Simulation summary

* Au2PdMg8(001) surface [#71], 12.5-Å-thick slab: r²SCAN+SOC D(E) averaged from about 0.2 eV below to about 0.2 eV above E_F 0.362 states/eV per atom
* Sn3Ru2Ti3(10-10) surface [#189], 12.6-Å-thick slab: HSE06 WF 4.17 eV
* GaIn4P4As [#44]: r²SCAN average electron effective mass 0.08 m_0
* Pt6Ba2SiAs(11-20) surface [#166], 10.0-Å-thick slab: HISS calculated E_g 0.00 eV
* Ga2PAs, (0001)-oriented film, thickness ~13 Å, In replacing the outermost Ga atoms: N12-SX (remark: doubtful: this k-mesh is coarse for a metal) WF 4.40 eV
* Chevrel-phase Mo3Se4, tungsten replacing molybdenum, site fraction 1/12: r²SCAN calculated widest DOS gap near the Fermi level E_F 1.225 eV, calculated HOMO-LUMO gap 0.000 eV; vs lab value: undoped Mo3Se4 (Chevrel phase, R-3): band gap 0 eV (a metal, no gap)
* BaCaZnSe3 [Cmcm], neutral Se vacancy (6-fold site), 36-atom cell, from the pure elements: r²SCAN defect formation enthalpy ΔH_f 3.97 eV
* Ga2Al2NP3 [R3m], (11-20) surface, 9.2 Å film: LDA IP 5.49 eV
* Zn3Cd4S7 [#44], phosphorus replacing sulfur (site 4 of 7), site fraction 1/14: HSE06 substitution energy 2.75 eV
* MoBe12 [#139], neutral beryllium on the molybdenum site, 52-atom supercell, Mo-rich conditions: HSE06 (remark: doubtful: it includes the strain energy of another functional's geometry) defect formation enthalpy ΔH_f 3.04 eV
* Pd6La2P, (0001)-oriented film, thickness ≈ 11 Å, indices referred to the ordered cell, Pt substituted for the outermost Pd: PBEsol average nearest-neighbor distance 2.490 Å, vertical height h between the lowest and highest atoms 8.799 Å, separation between a replacement atom and the closest atom in the rest of the thin film 2.357 Å
* CaY2Cu6 [P6/mmm], (10-10) surface, 18.8 Å film: SG4 WF 3.55 eV
* HgCd2MgTe4 [#156]: HSE06 calculated minimum direct band gap 1.121 eV, directionally averaged hole effective mass (harmonic mean) 0.226 m_0
* Al3PtTi2(100) surface [#65], 9.5-Å-thick slab: rMS-RPBEl WF 3.91 eV
* V4N3(100) surface [#139], 4.0-Å-thick slab: r²SCAN D(E) averaged from about 0.2 eV below to about 0.2 eV above E_F 0.523 states/eV per atom
* 2H-tungsten(IV) sulfide [#194], silicon replacing tungsten, site fraction 1/8: PBEsol (remark: doubtful: it includes the strain energy of another functional's geometry) substitution energy 3.92 eV
* TiZr4Hf3N8 [#8], neutral native nitrogen interstitial, 48-atom host supercell, chemical potentials taken from the elemental phases: r²SCAN defect formation enthalpy ΔH_f 2.67 eV
* Au9MnHf2 [#123]: r²SCAN D(E) averaged from about 0.4 eV below to about 0.4 eV above E_F 0.706 states/eV per atom, DOS spin polarization near E_F -7.11 %, maximum spin magnetic moment on a single atom 4.566 Bohr magnetons
* FeMn2B2(101) surface [#127], 5.1-Å-thick slab: BEEF-vdW WF 4.48 eV
* digallium tetrabromide, (001)-oriented film, ca. 10 Å thick: HSEsol IP 7.31 eV
* WCrFeAl [F-43m], (110) surface, 6.2 Å film: HSEsol (remark: doubtful) WF 4.81 eV
* NbScGe [#129]: AM05 calculated E_g 0.00 eV
* Al16Ni2Ta4NbTi [#42]: SevenNet-0 (machine-learned potential) Hill shear modulus 31.11 GPa, E_Hill 86.50 GPa, maximum zone-centre vibrational frequency of the computational cell 365.4 cm-1, energy relative to the composition-weighted average of TiTa2NiAl8 and NbTa2NiAl8 in their Fmmm forms 0.082 meV/atom, isotropic Poisson ratio (VRH) 0.390, longitudinal wave velocity of the polycrystalline aggregate 5.247 km s⁻¹
* NbNi4Al5 [P4/mmm], neutral Ni vacancy (site 1 of 2), 40-atom cell: BEEF-vdW D(E) averaged from about 0.4 eV below to about 0.4 eV above E_F 0.414 states/eV per atom